crystal; experiment; theory; fully quasi-harmonic average linear thermal expansivity at 300 K using the PBEsol functional [ppm/°C]; fraction of the positive expansion contribution compensated by NTE modes (mode Grüneisen parameter γi < 0) at 300 K, calculated with PBEsol [%]
CHf2Sn MAX phase; linear thermal expansion coefficient = 8.1 10⁻⁶/K (211 MAX phase, polycrystal, dilatometry); DFT-PBEsol; 7.5; 0.00